Formula  Space group  Theory  Result
La2FeN2  I4/mmm  DFT (r2SCAN)  volume 17.6 Å³ per atom
ZrMnPd6 intermetallic  P4/mmm  DFT (r2SCAN)  mean Bader basin volume (Zr) 12.3 Å³; mean Bader basin volume (Mn) 11.3 Å³; mean Bader basin volume (Pd) 16.7 Å³
zinc palladium fluoride Zn2PdF6  P-31m  DFT (r2SCAN)  net moment 0.00 μB per atom
vanadium iron antimonide VFeSb  F-43m  DFT (r2SCAN)  mean Bader charge (V) 1.00 e; mean Bader charge (Fe) -0.51 e; mean Bader charge (Sb) -0.48 e